At the r2SCAN molecular dynamics level, the recoil ejection of SiH3 from the surface of Si(110) with one H on every top Si atom and 9.6 per nm² of further H added (center-of-mass impulse on SiH₃ along the outward normal, with its Si atom 2.44 Å below the highest atom and 1 Si-Si bond to the substrate, cell area 1.25 nm², T = 0 K) (remark: not checked against measurements) shows an estimated final outward KE of escaped SiH₃ following a recoil of 8.292 eV of 1.67 eV, an estimated final outward KE of escaped SiH₃ following a recoil of 9.252 eV of 4.00 eV and an estimated final outward KE of escaped SiH₃ following a recoil of 11.52 eV of 7.07 eV.